Q: What does HSE06 give for the Si_{Hf}–Y_{Hf} pair in HfO₂ (space group #29) (charge 0, spin 1/2, about C1 symmetry, nucleus: Hf with 7 O at 1.99 to 2.24 Å, 1.99 Å from the atom with the most spin) (remark: a lower, rearranged state exists; the electron may be partly the host's own; the isotropic part lacks core polarization)?
A: The isotropic ¹⁷⁷Hf hyperfine coupling a is -23.8 MHz and the axial ¹⁷⁷Hf hyperfine coupling b (A∥ = a + 2b) is -0.68 MHz.